DFT results

At the PBE+D3(BJ) level, monoclinic Ti2SiTe6 in C2/m, monoclinic (-1% (001) biaxial strain) shows a DOS near EF (about ±0.2 eV) of 0.461 states/eV per atom and an average in-plane stress (tensile positive) of -1.051 GPa. At the r2SCAN meta-GGA level, monoclinic platinum copper nickel silicide PtCu2NiSi4 in Pm, monoclinic shows a DOS near EF (about ±0.2 eV) of 0.310 states/eV per atom. According to DFT (PBE), orthorhombic ordered In0.75Ga0.25 in Cmmm, orthorhombic has a DOS near EF (about ±0.2 eV) of 0.401 states/eV per atom. At the DFT (PBE) level, ZrNbW2N4 in Pmm2 shows a DOS near EF (about ±0.2 eV) of 0.271 states/eV per atom. According to DFT (PBE), orthorhombic ordered W0.5Mo0.5N in Pmm2, orthorhombic (under biaxial strain of +3% in the (001) plane, other dimensions fixed) has a DOS near EF (about ±0.2 eV) of 0.563 states/eV per atom, a Fermi-surface average of vF of 4.941 10⁵ m/s, a strain energy per atom of 47.56 meV/atom and an average in-plane stress (tensile positive) of 22.87 GPa. According to DFT (PBE), Ti2MoPtSi4 in Pm (at 8 GPa) has a DOS near EF (about ±0.2 eV) of 0.470 states/eV per atom. At the r2SCAN+SOC level, osbornite (titanium nitride) shows a DOS near EF (about ±0.2 eV) of 0.411 states/eV per atom and a Fermi-surface average of vF of 7.233 10⁵ m/s. According to DFT (PBEsol), WMo3N4 in P-6m2 (+3.6% shear strain between [11-20] and [1-100]) has a DOS near EF (about ±0.2 eV) of 0.362 states/eV per atom, a strain energy per atom of 8.760 meV/atom and a τ of 7.888 GPa. At the DFT (PBEsol) level, tetragonal tantalum niobium phosphide TaNb2P3 in I4/mmm, tetragonal shows a DOS near EF (about ±0.2 eV) of 0.716 states/eV per atom. According to DFT (PBE), rhombohedral FePd (iron palladium) in R-3m, rhombohedral has a DOS near EF (about ±0.2 eV) of 0.922 states/eV per atom, an electron spin polarization in an energy window around EF of -68.79 % and a maximum local spin moment of 2.974 Bohr magnetons. When FePd (CuAu (L1_0) type, ordered, P4/mmm) is measured, the ordered moment is 2.9 μB (for Fe, extrapolated to 0 K, neutron diffraction and magnetization). According to optB88-vdW, antifluorite Mg2Sn in Fm-3m (+4.5% shear strain between [001] and [110]) has a DOS near EF (about ±0.2 eV) of 0.090 states/eV per atom and a τ of 1.440 GPa. At the DFT (PBEsol) level, TiReFeIr in P4mm shows a DOS near EF (about ±0.2 eV) of 0.714 states/eV per atom, a Fermi-surface average of vF of 2.906 10⁵ m/s, an electron spin polarization in an energy window around EF of -25.58 % and a maximum local spin moment of 1.581 Bohr magnetons. According to r2SCAN meta-GGA, monoclinic tin germanide SnGe2 in C2/m, monoclinic (+3% (001) biaxial strain) has a DOS near EF (about ±0.2 eV) of 0.038 states/eV per atom. At the RPBE level, tetragonal Ca-Hf-Ag-Sn compound CaHfAg2Sn4 in P4/mmm, tetragonal (-1.5% strain along the [110] axis, no transverse cell relaxation) shows a DOS near EF (about ±0.2 eV) of 0.409 states/eV per atom. According to PBE+D3(BJ), Sc2OSeTe in R3m has a DOS near EF (about ±0.2 eV) of 0.157 states/eV per atom. At the DFT (PBE) level, rhombohedral Na2Nb2O3Te3 in R3m, rhombohedral (remark: doubtful) shows a DOS near EF (about ±0.2 eV) of 0.370 states/eV per atom. According to DFT (PBE), orthorhombic Ru-Pt-Pd-Ni compound Ru3PtPdNi in Pmm2, orthorhombic has a DOS near EF (about ±0.2 eV) of 1.512 states/eV per atom. According to vdW-DF-cx, TlLiOS in P4/nmm (remark: doubtful) has a DOS near EF (about ±0.2 eV) of 0.136 states/eV per atom. At the DFT-LDA level, a sheet of VSn2PtS8 (+0.8% biaxial strain in its plane) shows a DOS near EF (about ±0.2 eV) of 0.299 states/eV per atom, an electron spin polarization in an energy window around EF of 89.12 %, a maximum local spin moment of 0.838 Bohr magnetons, a strain energy per atom of 1.150 meV/atom and a mean normal membrane stress (tension positive) of 0.723 N/m. According to rSCAN, an atomically thin sheet of niobium tungsten sulfide NbWS4 has a DOS near EF (about ±0.2 eV) of 0.406 states/eV per atom. According to DFT-LDA, orthorhombic Ni-Ga-Bi compound Ni2GaBi in Pmc21, orthorhombic (+2.4% strain applied along the [001] axis) has a DOS near EF (about ±0.2 eV) of 0.358 states/eV per atom, a strain energy per atom of 1.097 meV/atom and a uniaxial stress (tension positive) of 0.966 GPa. According to r2SCAN+rVV10, trigonal Cd3SeTe2 in P-3m1, trigonal (P = 3 GPa) (remark: doubtful) has a DOS near EF (about ±0.2 eV) of 0.236 states/eV per atom. At the DFT (PBEsol) level, orthorhombic Lu-Y-In-Ga compound LuYIn4Ga2 in Pmm2, orthorhombic (+2% (001) biaxial strain) shows a DOS near EF (about ±0.2 eV) of 0.413 states/eV per atom, a strain energy per atom of 5.918 meV/atom and an average in-plane stress (tensile positive) of 2.298 GPa. At the DFT (PBE) level, tetragonal Pt8PI in P-4, tetragonal shows a DOS near EF (about ±0.2 eV) of 0.440 states/eV per atom. According to r2SCAN meta-GGA, hexagonal Cu-Pt compound CuPt in P-6m2, hexagonal (in the NiPt lattice) (remark: doubtful) has a DOS near EF (about ±0.2 eV) of 0.378 states/eV per atom. According to DFT (PBEsol), tetragonal neodymium palladium oxide Nd2PdO4 in I4/mmm, tetragonal has a DOS near EF (about ±0.2 eV) of 1.673 states/eV per atom, an electron spin polarization in an energy window around EF of 96.42 % and a maximum local spin moment of 2.740 Bohr magnetons. According to LAK, rhombohedral Mn2NF in R-3m, rhombohedral (remark: not the ground state) has a DOS near EF (about ±0.2 eV) of 0.718 states/eV per atom, a Fermi-surface average of vF of 2.254 10⁵ m/s, an electron spin polarization in an energy window around EF of -24.56 % and a maximum local spin moment of 3.441 Bohr magnetons. According to DFT (PBEsol), orthorhombic Co-Ru compound CoRu in Cmme, orthorhombic (in the CoFe lattice) has a DOS near EF (about ±0.2 eV) of 1.736 states/eV per atom, a Fermi-surface average of vF of 2.658 10⁵ m/s, an electron spin polarization in an energy window around EF of -22.65 % and a maximum local spin moment of 1.571 Bohr magnetons. At the DFT (PBEsol) level, orthorhombic ordered Si0.5Sn0.5 in Ama2, orthorhombic (remark: doubtful) shows a DOS near EF (about ±0.2 eV) of 0.103 states/eV per atom. According to rSCAN, hexagonal Ir-Co compound IrCo in P63/mmc, hexagonal (remark: not the ground state; doubtful: the k-mesh, or the interpolation on it, may be too coarse) has a DOS near EF (about ±0.2 eV) of 0.850 states/eV per atom, a Fermi-surface average of vF of 3.883 10⁵ m/s and an electron spin polarization in an energy window around EF of -51.49 %. According to DFT-LDA, In2B2N3P in P3m1 has a DOS near EF (about ±0.2 eV) of 0.277 states/eV per atom. According to DFT (PBEsol), tetragonal ruthenium iridium germanide RuIrGe in P4/nmm, tetragonal has a DOS near EF (about ±0.2 eV) of 1.385 states/eV per atom.